Simulation summary

* SnHf2SiO8 in Cmmm: GGA-PBEsol reciprocal of the direction-averaged inverse hole effective mass 1.877 m_e, G_Hill 113.5 GPa, Hill-averaged Young's modulus 291.6 GPa, isotropic Poisson ratio (VRH) 0.285, vL (polycrystal) 6.947 km s⁻¹
* LiYAuAl in F-43m: WC (remark: doubtful: the gap is so narrow that the bands may be inverted) reciprocal of the direction-averaged inverse hole effective mass 0.338 m_e